Simulation summary

When the reaction N2* → 2 N* on Mo(110) precovered with 10.7 F per nm² (1.12 nm² cell) is calculated with harmonic transition-state theory on rev-vdW-DF2 (remark: this method missed its lab check on clean surfaces' barriers; the layer has a lower arrangement that the search missed; the layer rearranges into a higher form than its reference, and a lower one may exist; any barrier to entering the layer is left out), the log10 of the reaction probability per collision from the gas (300 °C, if the layer doesn't block it) is -1.0.
We ran harmonic transition-state theory on RPBE//rev-vdW-DF2 on the reaction Ru(C6H6)(chd)* → Ru(cyclo[CCHCHCHCHCH])(chd)* + H* on Ru(0001) precovered with 7.5 H per nm² (1.59 nm² cell, chd: 1,3-cyclohexadiene) (remark: any barrier to entering the layer is left out; may be too fast, as any rise to the separated fragments isn't counted) and found that its log10 of the reaction probability per collision from the gas (300 °C, if the layer doesn't block it) is -12.2.
We ran harmonic transition-state theory on rev-vdW-DF2 on the elementary step *O2 → 2 *O on Rh(111) in the presence of 1.9 adsorbed EtCp per nm² (surface cell area 1.57 nm²) (remark: this method missed its lab check on clean surfaces' barriers; any barrier to entering the layer is left out) and found that its log10 of the reaction probability per collision from the gas (300 °C, if the layer doesn't block it) is 0.0.